Calculated properties

Calculations on HfCdMg2 in P4/mmm with BEEF-vdW yield a volume of 21 Å³/atom.

Calculations on orthorhombic CaEuFe₄Si₄ in Cmmm (-1% (010) biaxial strain) with SCAN+rVV10 yield a net moment of 1.1 μB/atom.

Calculations on orthorhombic ZrCoSi in Pnma (+2.4% (010) biaxial strain) with optPBE-vdW yield a volume of 15 Å³/atom.

Calculations on MnFe4Pt3 in Pmm2 (on the lattice of MnFe4Ni3) with GGA-PBEsol (remark: doubtful) yield a mean distance to the nearest neighbour of 2.363 Å and a mean distance from the Pt site to its 12 nearest neighbours of 2.493 Å.

Calculations on orthorhombic TiSTe in Aem2 with BEEF-vdW (remark: doubtful: it includes the strain energy of another functional's geometry) yield an energy of formation of -1.0 eV/atom.

With GGA-PBEsol, we obtain for Fe4Ni2InGa in P-4m2 (on the lattice of Fe4Ni2AlGa) a net moment of 1.2 μB/atom.

Calculations on triclinic Ir₂RhSe₈ in P-1 with HSE (remark: doubtful: it includes the strain energy of another functional's geometry) yield an energy of formation of -0.4 eV/atom.

Calculations on tetragonal CaGe₄O₄ in I4₁/amd with HSE yield a calculated smallest direct gap of 1.249 eV.